Computed values

trigonal Pb2Sn4SeTe5 [P3m1, trigonal] by DFT-r2SCAN (remark: doubtful) -> hole mass (harmonic mean over directions) 0.062 m_e